First-principles data

an interstitial O2 molecule in amorphous In-Zn oxide (In:Zn = 1:2), at a site beside a void where it rests at charge 0 as a triplet O2 molecule, with O bonded to Zn at 2.17 Å, Zn at 2.43 Å, and O bonded to no metal, Fermi level at the conduction band minimum, against O2 gas
functional: HSE06 (relaxed in HSE06)
remark: a learned potential made the glass; not checked against measurements, and a related check on crystals missed; without dispersion; one site in one model
formation energy (charge 0): 1.25 eV
formation energy (charge -1): 0.29 eV
formation energy (charge -2): 0.20 eV